DFT results

Task: estimate the ωB97X-D3(BJ) result for gaseous IF4 (name: iodine tetrafluoride).
Answer: I-F distance (center to ligand) 1.918 Å, smallest F-I-F angle 89 degrees and largest F-I-F angle 162 degrees